Compound  Symmetry  Theory  States at the Fermi level per eV per atom of its element (Nb 4d)  States at the Fermi level per eV per atom of its element (W 5d)
Nb2W intermetallic  Fmmm, orthorhombic  r2SCAN meta-GGA  0.90  0.63